DFT results

| Crystal | System | Functional | Remark | ¹⁷O quadrupolar coupling constant C_Q [MHz] | Electric-field-gradient (EFG) asymmetry η |
|---|---|---|---|---|---|
| amorphous-phase InGaZnO4 | O atom (neighbours Ga at 1.96 Å (which has 4 O), In at 2.12 Å (5 O), Zn at 2.16 Å (4 O), In at 2.23 Å (5 O); 2.07 Å from the defect) at an O vacancy holding one H (charge -1; as H on metal; the missing O was bonded to 1 In, 2 Ga and 1 Zn; nearest metals Ga at 1.8 Å, Ga at 2.1 Å, In at 2.3 Å, Zn at 2.4 Å and In at 3.7 Å) | LAK on r2SCAN geometries | such values missed their lab check; a learned potential made the glass; metals trap two of the electrons, and in HSE06 such forms are almost never as stable as charge +1 | -2.45 | 0.56 |